Calculated properties

Crystal & System & Theory & Remark & Anisotropic ¹⁹³Ir hyperfine constant b (A∥ = a + 2b) [MHz] \\
\hline
4H-SiC & Ir atom occupying a Si lattice site (Ir_Si), 4H polytype, charge -1, spin 1, on the hexagonal site of Si, about Cs symmetry, nucleus: Ir with 4 C at 2.01 to 2.08 Å, part of the defect and with the most spin & PBEsol on HSE06 geometries & transition-metal guests' couplings missed their lab check; the ground state is unsure; the orbital term is left out, and may be large; the isotropic part lacks core polarization & -11.6 \\